{"formula": "cinnabar-type HgSe", "sg": "P3221", "measured": "HgSe (F-43m): refractive index 3.46 (at 589 nm)", "xc": "evGW@r2SCAN", "onset of strong absorption (10 per μm) [eV]": 2.895, "reflectance at 589 nm [%]": 30.02, "refractive index at 589 nm": 3.417, "extinction coefficient at 589 nm": 0.142, "refractive index at 193 nm": 1.462, "extinction coefficient at 193 nm": 2.136}
{"formula": "IrCo₅Pt₂", "sg": "Amm2, no. 38", "xc": "PBEsol", "net magnetic moment [μB per atom]": 1.26}
{"formula": "CuBi", "sg": "Pmma, no. 51", "xc": "rev-vdW-DF2", "volume [Å³ per atom]": 21.6}
{"formula": "HgCdZnSe₃", "sg": "Imm2, no. 44", "xc": "PBEsol", "volume [Å³ per atom]": 26.4}
{"formula": "Cd₅HgO₆", "sg": "C2/m, no. 12", "case": "-0.8% biaxial strain parallel to (001)", "xc": "r²SCAN", "longest distance from Cd to its first shell of neighbours [Å]": 2.384, "strain normal to the (001) plane [%]": 0.878}
{"formula": "FePb", "sg": "P6/mmm, no. 191", "xc": "PBEsol+DMFT", "calculated band gap [eV]": 0.00}
{"formula": "TiFeCoGe", "sg": "F-43m", "xc": "r²SCAN", "formation energy [eV per atom]": -0.36}
{"formula": "Cr₂Rh₃", "sg": "I4/mmm, no. 139", "case": "applied [110]–[001] shear of +6.75%", "xc": "OFR2", "density of states within about 0.2 eV of the Fermi level [states/eV per atom]": 0.997}
{"formula": "Al₂Se₃S₂", "sg": "Cm, no. 8", "case": "[010] axis strained uniaxially by +2%", "xc": "r2SCAN0", "calculated band gap [eV]": 3.65}
{"formula": "silver hydrogen difluoride (AgHF₂)", "sg": "P6₃/mmc, no. 194", "case": "(0001) plane strained biaxially by +2.4%, remaining dimensions unchanged", "xc": "HSE06", "mean distance to the nearest neighbour [Å]": 1.490, "shortest distance from F to its first shell of neighbours [Å]": 1.135, "longest distance from F to its first shell of neighbours [Å]": 1.135}
{"formula": "cubic perovskite BaSiO3", "sg": "Pm-3m", "measured": "BaSiO3 (P212121): refractive index 1.67", "xc": "PBEsol", "mean electronic relative permittivity": 4.693, "long-wavelength refractive index (mean over directions)": 2.166, "birefringence (extraordinary less ordinary index)": 0.000}
{"formula": "BaSrAl4O8", "sg": "P1", "xc": "LDA", "calculated band gap [eV]": 4.16}
{"formula": "C₃H₇PO₂", "sg": "P1̄, no. 2", "case": "pressurized to 3 GPa", "xc": "HSE06+D3", "mean electron effective mass [electron masses]": 3.94}
{"formula": "Pb6SSe4Te", "sg": "P3m1", "xc": "r²SCAN", "remark": "doubtful", "mean electron effective mass [electron masses]": 0.17}
{"formula": "SnMn₂F₆", "sg": "P3̄1m, no. 162", "xc": "HSE06", "largest spin moment on one atom [μB]": 4.645}
{"formula": "In₂Al₃As₄P", "sg": "I4̄m2, no. 119", "xc": "PBEsol", "volume [Å³ per atom]": 24.3}
{"formula": "Cu2ZnSnS4", "sg": "Pmn21", "measured": "Cu2ZnSnS4 (tetragonal): density 4.55 g/cm³ (calculated from X-ray cell)", "xc": "HSE06", "lattice constant a [Å]": 7.652, "lattice constant b [Å]": 6.668, "lattice constant c [Å]": 6.330, "density [g/cm³]": 4.518, "mean distance to the nearest neighbour [Å]": 2.337, "shortest distance from Cu to its first shell of neighbours [Å]": 2.321}
{"formula": "CAtN", "sg": "R3m", "case": "on the lattice of CIN", "xc": "rVV10", "remark": "doubtful", "mean electron effective mass [electron masses]": 0.90}
{"formula": "TiPdGe", "sg": "Pnma, no. 62", "case": "[001] axis strained uniaxially by +1%", "xc": "MACE-MPA-0 (machine-learned potential)", "energy relative to the unstrained cell [meV/atom]": 0.829, "uniaxial stress, positive in tension [GPa]": 1.665}
{"formula": "Ti₃Ir₂Cu", "sg": "P3̄m1, no. 164", "xc": "MVS", "density of states within about 0.2 eV of the Fermi level [states/eV per atom]": 0.551}
{"formula": "AgCuAuSn", "sg": "Pmmm", "xc": "PBEsol", "remark": "doubtful", "mean Fermi velocity [10⁵ m/s]": 11.12}
{"formula": "CaV₄O₁₀", "sg": "Pmm2, no. 25", "case": "ferromagnetic configuration", "xc": "PBEsol", "formation energy [eV per atom]": -2.46}
{"formula": "Li₂CaPH", "sg": "Cmcm, no. 63", "xc": "HSEsol", "calculated band gap [eV]": 1.85}
{"formula": "CdHg₃Te₄", "sg": "Pmn2₁, no. 31", "case": "-2.25% biaxial strain parallel to (001)", "xc": "M06-SX", "calculated band gap [eV]": 0.45}